DFT results

According to r²SCAN, V6CoAl (Pm-3) has a plasma frequency of 3.00 eV, a rms Fermi velocity of 2.02 ×10⁵ m/s and a resistivity times mean free path of 12.4 ×10⁻¹⁶ Ω m².
According to r²SCAN, the manganese arsenide Mn$_{3}$As$_{2}$ (C2/m) has a plasma frequency of 1.98 eV, a rms Fermi velocity of 2.96 ×10⁵ m/s, a resistivity times mean free path of 41.3 ×10⁻¹⁶ Ω m², a lowest plasma frequency of 1.08 eV, a highest plasma frequency of 2.81 eV and a resistivity times mean free path along best axis of 21.8 ×10⁻¹⁶ Ω m².
According to r²SCAN, intermetallic Zr$_{2}$Ir (Pnma) has a plasma frequency of 3.08 eV, a rms Fermi velocity of 3.06 ×10⁵ m/s, a resistivity times mean free path of 18.6 ×10⁻¹⁶ Ω m², a lowest plasma frequency of 2.64 eV, a highest plasma frequency of 3.46 eV and a resistivity times mean free path along best axis of 16.4 ×10⁻¹⁶ Ω m².
At the r²SCAN level, intermetallic Sr$_{3}$Cu$_{2}$Sn$_{7}$ (Cmmm) shows a plasma frequency of 3.70 eV, a rms Fermi velocity of 6.12 ×10⁵ m/s, a resistivity times mean free path of 23.9 ×10⁻¹⁶ Ω m², a lowest plasma frequency of 2.54 eV, a highest plasma frequency of 4.38 eV and a resistivity times mean free path along best axis of 17.8 ×10⁻¹⁶ Ω m².
At the r²SCAN level, ordered MgIn$_{0.5}$Ga$_{2.5}$ (Pbam) shows a plasma frequency of 8.30 eV, a rms Fermi velocity of 12.3 ×10⁵ m/s, a resistivity times mean free path of 9.35 ×10⁻¹⁶ Ω m², a lowest plasma frequency of 8.16 eV, a highest plasma frequency of 8.45 eV and a resistivity times mean free path along best axis of 8.83 ×10⁻¹⁶ Ω m².
At the r²SCAN level, the niobium cobalt aluminum silicide Nb$_{3}$CoAl$_{3}$Si$_{2}$ (P-62m) shows a plasma frequency of 2.73 eV, a rms Fermi velocity of 3.43 ×10⁵ m/s, a resistivity times mean free path of 23.5 ×10⁻¹⁶ Ω m², a lowest plasma frequency of 2.41 eV, a highest plasma frequency of 3.28 eV and a resistivity times mean free path along best axis of 15.6 ×10⁻¹⁶ Ω m².
At the r²SCAN level, Ca2Y3Mg2 (Cmmm) shows a plasma frequency of 2.56 eV, a rms Fermi velocity of 2.75 ×10⁵ m/s, a resistivity times mean free path of 22.2 ×10⁻¹⁶ Ω m², a lowest plasma frequency of 1.56 eV, a highest plasma frequency of 3.09 eV and a resistivity times mean free path along best axis of 16.1 ×10⁻¹⁶ Ω m².
According to r²SCAN, intermetallic TiPdIn (Cmcm) has a plasma frequency of 2.71 eV, a rms Fermi velocity of 2.99 ×10⁵ m/s, a resistivity times mean free path of 21.7 ×10⁻¹⁶ Ω m², a lowest plasma frequency of 2.14 eV, a highest plasma frequency of 3.11 eV and a resistivity times mean free path along best axis of 18.1 ×10⁻¹⁶ Ω m².
According to r²SCAN, the neptunium iron germanide NpFe$_{2}$Ge$_{2}$ (C2/m) has a plasma frequency of 2.21 eV, a rms Fermi velocity of 2.46 ×10⁵ m/s, a resistivity times mean free path of 27.2 ×10⁻¹⁶ Ω m², a lowest plasma frequency of 1.90 eV, a highest plasma frequency of 2.72 eV and a resistivity times mean free path along best axis of 18.4 ×10⁻¹⁶ Ω m².
At the r²SCAN level, ordered Zr$_{0.5}$Ti$_{0.5}$Cu$_{2}$ (P4/mmm) shows a plasma frequency of 2.75 eV, a rms Fermi velocity of 3.37 ×10⁵ m/s, a resistivity times mean free path of 23.7 ×10⁻¹⁶ Ω m², a lowest plasma frequency of 1.79 eV, a highest plasma frequency of 3.11 eV and a resistivity times mean free path along best axis of 18.3 ×10⁻¹⁶ Ω m².
At the r²SCAN level, the yttrium rhodium germanide YRhGe (P-62m) shows a plasma frequency of 4.10 eV, a rms Fermi velocity of 6.30 ×10⁵ m/s, a resistivity times mean free path of 19.6 ×10⁻¹⁶ Ω m², a lowest plasma frequency of 1.30 eV, a highest plasma frequency of 6.86 eV and a resistivity times mean free path along best axis of 7.18 ×10⁻¹⁶ Ω m².
At the r²SCAN level, BaAg7Al5 (Imm2) shows a plasma frequency of 3.99 eV, a rms Fermi velocity of 6.34 ×10⁵ m/s, a resistivity times mean free path of 20.9 ×10⁻¹⁶ Ω m², a lowest plasma frequency of 3.57 eV, a highest plasma frequency of 4.31 eV and a resistivity times mean free path along best axis of 18.1 ×10⁻¹⁶ Ω m².